transition-state theory on r2SCAN+rVV10 gives the reaction [C4H9S]* + ZnEt2 → Et* + [C4H9S]ZnEt (ZnEt2 = diethylzinc) at a full inhibitor layer of butanethiol (bound by BuSH + OH* → C4H9S* + H2O; 3.3 per nm²) on non-crystalline HfO2 with 6.7 surface OH groups per square nanometer (cell footprint 1.19 nm², gas pressure set to 10 Pa) (remark: not checked against measurements; from a constrained structure, not a true saddle; one patch of a glass that a learned potential made; the constraint may raise the top; with estimated vibrations) a log10 of the pre-exponential factor for the reaction from the adsorbed state in s⁻¹ at 250 °C of 13.2 and a log10 of the rate constant from the adsorbed state in s⁻¹ at 250 °C of 7.2.

transition-state theory on r2SCAN+rVV10 gives the reaction [C4H9S]* + SiH2(NEt2)2 → NEt2* + [C4H9S]SiH2(NEt2) (SiH2(NEt2)2 = bis(diethylamino)silane) at a full inhibitor layer of butanethiol (bound by BuSH → C4H9S* + ½ H2; 6.1 per nm²) on bare Cu(111) (1.48 nm² cell, gas at 10 Pa) (remark: not checked against measurements; a surface atom is drawn up, over an unknown barrier; from a constrained structure, not a true saddle; with estimated vibrations) a log10 of the pre-exponential factor for the reaction from the adsorbed state in s⁻¹ at 250 °C of 12.2 and a log10 of the rate constant from the adsorbed state in s⁻¹ at 250 °C of -24.1.

transition-state theory on r2SCAN+rVV10 gives the reaction Ru(EtCp)2 → Ru(EtCp)* + EtCp* (Ru(EtCp)2 = bis(ethylcyclopentadienyl)ruthenium) at a full inhibitor layer of aniline (bound by aniline → C6H6N* + H*; 2.7 per nm²), less one molecule per cell, on clean amorphous Al2O3 (cell footprint 1.11 nm², gas pressure set to 10 Pa) (remark: not checked against measurements; an unconfirmed saddle; crowded by its periodic images; one patch of a glass that a learned potential made; with estimated vibrations) a log10 of the pre-exponential factor for the reaction from the adsorbed state in s⁻¹ at 250 °C of 13.6 and a log10 of the rate constant from the adsorbed state in s⁻¹ at 250 °C of -26.9.

transition-state theory on r2SCAN+rVV10 predicts that the reaction Si(NCO)4 → SiC4N4O4(CH3)* (in which the surface's Si-C bond parts, with what it took from the surface in brackets) on methylated a-SiO2 (SiOCH model) with 2.8 Si-CH3 and 1.4 OH per nm² (cell footprint 1.45 nm², gas pressure set to 10 Pa) (remark: this method missed its lab check on sticking probabilities; one patch of a glass that a learned potential made; the slab may have a lower form; with estimated vibrations) has a log10 of the pre-exponential factor for the reaction from the adsorbed state in s⁻¹ at 250 °C of 12.8 and a log10 of the rate constant from the adsorbed state in s⁻¹ at 250 °C of -13.4.

transition-state theory on r2SCAN+rVV10 predicts that the reaction [C3H5O]* + Hf(NMe2)4 → NMe2* + [C3H5O]Hf(NMe2)3* (Hf(NMe2)4 = tetrakis(dimethylamido)hafnium) at a full inhibitor layer of acetone (bound by acetone → C3H5O* + ½ H2; 4.7 per nm²), less one molecule per cell, on bare W(110) slab (cell footprint 1.48 nm², gas pressure set to 10 Pa) (remark: not checked against measurements; an unconfirmed saddle; with estimated vibrations) has a log10 of the pre-exponential factor for the reaction from the adsorbed state in s⁻¹ at 250 °C of 8.5 and a log10 of the rate constant from the adsorbed state in s⁻¹ at 250 °C of -7.9.

transition-state theory on r2SCAN+rVV10 predicts that the reaction [C4H10O3P]* + Ru(tmm)(CO)3 → [C4H10O3P]Ru(tmm)(CO)2* + CO (Ru(tmm)(CO)3 = tricarbonyl(trimethylenemethane)ruthenium) at a full inhibitor layer of butylphosphonic acid (bound by BuPO3H2 → PC4H10O3* + ½ H2; 5.4 per nm²), less one molecule per cell, on bare Co(0001) slab (cell footprint 1.47 nm², gas pressure set to 10 Pa) (remark: not checked against measurements; an unconfirmed saddle; the top may be a constrained point on the way into the layer; with estimated vibrations) has a log10 of the pre-exponential factor for the reaction from the adsorbed state in s⁻¹ at 250 °C of 12.2 and a log10 of the rate constant from the adsorbed state in s⁻¹ at 250 °C of -17.8.

transition-state theory on r2SCAN+rVV10 gives the reaction Si-H* + MoCl5 → Si-MoCl4* + HCl on β-Si3N4(0001) with 6.0 Si-H and 6.0 NH per nm² (1.50 nm² cell, gas at 10 Pa) (remark: this method missed its lab check on sticking probabilities; an approximate top, which may be no true saddle; includes a rearrangement of the surface; the adsorbed molecule has a nearly broken bond) a log10 of the pre-exponential factor for the reaction from the adsorbed state in s⁻¹ at 250 °C of 13.2 and a log10 of the rate constant from the adsorbed state in s⁻¹ at 250 °C of -0.7.

transition-state theory on r2SCAN+rVV10 predicts that the reaction Ge-H* + MoOCl4 → Ge-Cl* + MoHOCl3 on Si0.5Ge0.5(100), with OH on each dimer's Si and H on its Ge, on alternate sides of the row (1.22 nm² cell, gas at 10 Pa) (remark: this method missed its lab check on sticking probabilities; an electron probably moves on adsorption; one random arrangement of the alloy; with estimated vibrations) has a log10 of the pre-exponential factor for the reaction from the adsorbed state in s⁻¹ at 250 °C of 11.9 and a log10 of the rate constant from the adsorbed state in s⁻¹ at 250 °C of 1.5.

transition-state theory on r2SCAN+rVV10 gives the reaction [C4H9S]* + Ru(EtCp)2 → EtCp* + [C4H9S]Ru(EtCp) (Ru(EtCp)2 = bis(ethylcyclopentadienyl)ruthenium) at a full inhibitor layer of butanethiol (bound by BuSH + NH2* → C4H9S* + NH3; 3.4 per nm²) on NH2- and H-passivated Si(100)-(2×1) with one of each on every dimer and the NH2 groups lined up on a single side of the row (cell footprint 1.18 nm², gas pressure set to 10 Pa) (remark: not checked against measurements; from a constrained structure, not a true saddle; with estimated vibrations) a log10 of the pre-exponential factor for the reaction from the adsorbed state in s⁻¹ at 250 °C of 11.1 and a log10 of the rate constant from the adsorbed state in s⁻¹ at 250 °C of -38.5.

transition-state theory on r2SCAN+rVV10 gives the reaction Mo(CO)6 → Mo(CO)5* + CO* at a full inhibitor layer of 1,2,4-triazole (bound by triazole → C2H2N3* + ½ H2; 5.6 per nm²), less one molecule per cell, on pristine (100) surface of TiN (cell footprint 1.78 nm², gas pressure set to 10 Pa) (remark: not checked against measurements; from a constrained structure, not a true saddle; its electronic state is in doubt; with estimated vibrations) a log10 of the pre-exponential factor for the reaction from the adsorbed state in s⁻¹ at 250 °C of 10.6 and a log10 of the rate constant from the adsorbed state in s⁻¹ at 250 °C of -30.1.

transition-state theory on r2SCAN+rVV10 gives the reaction [C4H9S]* + Ta(NtBu)(NMe2)3 → NMe2* + [C4H9S]Ta(NtBu)(NMe2)2 (Ta(NtBu)(NMe2)3 = (tert-butylimido)tris(dimethylamido)tantalum) at a full inhibitor layer of butanethiol (bound by BuSH → C4H9S* + ½ H2; 5.9 per nm²) on bare Mo(110) slab (cell footprint 1.54 nm², gas pressure set to 10 Pa) (remark: not checked against measurements; a surface atom is drawn up, over an unknown barrier; an inhibitor lifts off the surface, over an unknown barrier; from a constrained structure, not a true saddle; with estimated vibrations) a log10 of the pre-exponential factor for the reaction from the adsorbed state in s⁻¹ at 250 °C of 9.7 and a log10 of the rate constant from the adsorbed state in s⁻¹ at 250 °C of -73.1.

transition-state theory on r2SCAN+rVV10 gives the reaction [C6H17N2Si]* + TiCl4 → Cl* + [C6H17N2Si]TiCl3* at a full inhibitor layer of bis(dimethylamino)dimethylsilane (bound by SiMe2(NMe2)2 → SiC6H17N2* + ½ H2; 1.9 per nm²) on bare Ru(0001) slab (cell footprint 1.57 nm², gas pressure set to 10 Pa) (remark: not checked against measurements; from a constrained structure, not a true saddle; the adsorbed precursor is ionized, so this holds only at about one per cell; with estimated vibrations) a log10 of the pre-exponential factor for the reaction from the adsorbed state in s⁻¹ at 250 °C of 11.7 and a log10 of the rate constant from the adsorbed state in s⁻¹ at 250 °C of 8.5.

transition-state theory on r2SCAN+rVV10 predicts that the reaction C5H13O2Si* + H2O → C5H14O3Si + H* at a full inhibitor layer of trimethoxy(propyl)silane (bound by Si(nPr)(OMe)3 → SiC5H13O2* + CH3O*; 1.3 per nm²) on bare C54-TiSi2(001) (1.57 nm² cell, gas at 10 Pa) (remark: this method missed its lab check on layers' densities and losses; a higher saddle may lie on the way; other bonds change too; the slab has a lower form; with estimated vibrations) has a log10 of the pre-exponential factor for the reaction from the adsorbed state in s⁻¹ at 250 °C of 12.9 and a log10 of the rate constant from the adsorbed state in s⁻¹ at 250 °C of 4.9.

transition-state theory on r2SCAN+rVV10 gives the reaction Hf(OtBu)4 → Hf(OtBu)3* + OtBu* (Hf(OtBu)4 = tetrakis(tert-butoxo)hafnium) on pristine (110) surface of NiAl (cell footprint 0.92 nm², gas pressure set to 10 Pa) (remark: this method missed its lab check on sticking probabilities; crowded by its periodic images; the saddle may be that of another motion; with estimated vibrations) a log10 of the pre-exponential factor for the reaction from the adsorbed state in s⁻¹ at 250 °C of 12.5 and a log10 of the rate constant from the adsorbed state in s⁻¹ at 250 °C of 1.5.

transition-state theory on r2SCAN+rVV10 gives the reaction HfCpCl3 → Hf(C5H5)Cl2* + Cl* (HfCpCl3 = trichloro(cyclopentadienyl)hafnium) on bare cubic TaN(100), distorted (1.54 nm² cell, gas at 10 Pa) (remark: this method missed its lab check on sticking probabilities; a structure isn't fully relaxed; its electronic state is in doubt; the ideal slab's distortion is peculiar to this cell) a log10 of the pre-exponential factor for the reaction from the adsorbed state in s⁻¹ at 250 °C of 13.3 and a log10 of the rate constant from the adsorbed state in s⁻¹ at 250 °C of 2.9.

transition-state theory on r2SCAN+rVV10 gives the reaction MoOF3* + H2 → MoHF3(OH)* on AlN(0001) with its topmost Al atoms 75% NH2-capped and 25% NH3-capped, following MoOF4 chemisorption via N-H* + MoOF4 → N-MoOF3* + HF (cell footprint 1.00 nm², gas pressure set to 10 Pa) (remark: not checked against measurements; the adsorbed and transition states count from slightly different forms of the surface; the polar slab has an unscreened field; the precursor's own reaction is doubtful; the reference surface relaxed to a lower form; with estimated vibrations) a log10 of the pre-exponential factor for the reaction from the adsorbed state in s⁻¹ at 250 °C of 10.2 and a log10 of the rate constant from the adsorbed state in s⁻¹ at 250 °C of -6.9.